{"formula": "orthorhombic (Pca2_1) Hf₀.₅Zr₀.₅O₂(001) ferroelectric capacitor with W(110) electrodes at zero bias", "case": "MFM stack with abrupt interfaces, single-domain ordered-alloy FE of 8 cation layers, BCC tungsten strained to the FE lattice, P counted from nonpolar cubic fluorite", "xc": "r2SCAN+rVV10", "remark": "the same calculation in HSE06 missed its lab check", "electron barrier (interface that the polarization points away from) [eV]": 1.64, "electron barrier (interface that the polarization points toward) [eV]": 1.91, "hole barrier (interface that the polarization points away from) [eV]": 2.98, "hole barrier (interface that the polarization points toward) [eV]": 2.71}
{"formula": "a shorted capacitor of wurtzite AlN (0001) between Pt(111) electrodes", "case": "12 cation planes thick, fcc Pt strained to fit the film, abrupt single-domain model", "xc": "LDA on r2SCAN+rVV10 geometries", "remark": "the same calculation in HSE06 missed its lab check; an electrode reconstructed", "electron barrier (interface that the polarization points away from) [eV]": 3.09, "electron barrier (interface that the polarization points toward) [eV]": 2.99, "hole barrier (interface that the polarization points away from) [eV]": 1.23, "hole barrier (interface that the polarization points toward) [eV]": 1.33}
{"formula": "orthorhombic (Pca2_1) Hf₀.₅Zr₀.₅O₂(001) ferroelectric capacitor with Ru(0001) electrodes at zero bias", "case": "ordered alloy, 8 cation layers thick, Ru (hcp) strained to the film's in-plane lattice, single-domain state, abrupt interfaces, polarization zero at cubic fluorite", "xc": "LDA on r2SCAN+rVV10 geometries", "remark": "the same calculation in HSE06 missed its lab check; the electrode is strained by up to 5.9%", "electron barrier (interface that the polarization points away from) [eV]": 1.79, "electron barrier (interface that the polarization points toward) [eV]": 1.97, "hole barrier (interface that the polarization points away from) [eV]": 2.21, "hole barrier (interface that the polarization points toward) [eV]": 2.03}
{"formula": "hexagonal wurtzite Ga₀.₆₇Sc₀.₃₃N(0001) slab between the N-terminated (111) surfaces of two TiN electrodes shorted together", "case": "8-cation-plane alloy slab with ordered zigzag chains of the minor cation, TiN in the NaCl structure epitaxially strained to the slab, atomically abrupt contacts, no domain walls", "xc": "HSE06 band edges on the r2SCAN+rVV10 line-up", "remark": "this method missed its lab check", "electron barrier (interface that the polarization points away from) [eV]": 3.19, "electron barrier (interface that the polarization points toward) [eV]": 2.58, "hole barrier (interface that the polarization points away from) [eV]": 1.09, "hole barrier (interface that the polarization points toward) [eV]": 1.70}
{"formula": "Ir(001)/P4mm-PbTiO₃(001)/Ir(001) junction in short circuit", "case": "17 cation planes thick, ending in TiO2, fcc Ir strained to fit the film, abrupt single-domain model", "xc": "LDA on r2SCAN+rVV10 geometries", "remark": "the same calculation in HSE06 missed its lab check; carriers spilled into the film in r2SCAN+rVV10, so barriers and fields reflect a pinned band edge, not the interface", "electron barrier (interface that the polarization points away from) [eV]": 0.32, "electron barrier (interface that the polarization points toward) [eV]": -0.36, "hole barrier (interface that the polarization points away from) [eV]": 1.27, "hole barrier (interface that the polarization points toward) [eV]": 1.96}
{"formula": "a shorted capacitor of polar (Pca21) HfO2 (001) between Al(111) electrodes", "case": "8 cation planes thick, fcc Al strained to fit the film, abrupt single-domain model, polarization counted from cubic fluorite", "xc": "PBEsol in Quantum ESPRESSO on r2SCAN+rVV10 geometries", "remark": "the same calculation in HSE06 missed its lab check; the electrode is strained by up to 7.3%", "electron barrier (interface that the polarization points away from) [eV]": 1.56, "electron barrier (interface that the polarization points toward) [eV]": 1.59, "hole barrier (interface that the polarization points away from) [eV]": 2.84, "hole barrier (interface that the polarization points toward) [eV]": 2.81}
{"formula": "a shorted capacitor of polar (Pca21) Hf0.5Zr0.5O2 (001) between Rh(110) electrodes", "case": "8 cation planes thick, ordered alloy, fcc Rh strained to fit the film, abrupt single-domain model, polarization counted from cubic fluorite", "xc": "TASK on r2SCAN+rVV10 geometries", "remark": "the same calculation in HSE06 missed its lab check", "electron barrier (interface that the polarization points away from) [eV]": 2.78, "electron barrier (interface that the polarization points toward) [eV]": 2.92, "hole barrier (interface that the polarization points away from) [eV]": 2.56, "hole barrier (interface that the polarization points toward) [eV]": 2.41}
{"formula": "Pt(001)/P4mm-PbTiO₃(001)/Pt(001) junction in short circuit", "case": "17 cation planes thick, ending in PbO, fcc Pt strained to fit the film, single domain, with Ba in place of all the outermost cations at its top interface, polarized toward the top interface", "xc": "RPBE on r2SCAN+rVV10 geometries", "remark": "the same calculation in HSE06 missed its lab check; carriers spilled into the film in r2SCAN+rVV10, so barriers and fields reflect a pinned band edge, not the interface", "electron barrier (interface that the polarization points away from) [eV]": 1.02, "electron barrier (interface that the polarization points toward) [eV]": -0.13, "hole barrier (interface that the polarization points away from) [eV]": 0.71, "hole barrier (interface that the polarization points toward) [eV]": 1.86}